- monoclinic HfO2 (P21/c), Ca on Hf's site next to Ta on Hf's site, charge -2, spin 1/2, about C1 symmetry, nucleus: O with 1 Ta at 2.04 Å and 2 Hf at 2.06 to 2.12 Å, 2.04 Å from the atom with the most spin: PBEsol on HSE06 geometries isotropic hyperfine interaction with the oxygen-17 nucleus 3.14 MHz, uniaxial hyperfine constant b of the oxygen-17 nucleus (A∥ = a + 2b) -2.89 MHz, net spin within the atom's Voronoi cell 0.038 electrons
- corundum (alumina), Cl-Ca pair (ClO–CaAl), charge +1, spin 1/2, about C1 symmetry, nucleus: O with 4 Al at 1.84 to 1.98 Å, 2.76 Å from the atom with the most spin: PBEsol on HSE06 geometries isotropic hyperfine interaction with the oxygen-17 nucleus -2.49 MHz, uniaxial hyperfine constant b of the oxygen-17 nucleus (A∥ = a + 2b) -5.78 MHz, ¹⁷O C_Q 1.93 MHz, net spin within the atom's Voronoi cell 0.034 electrons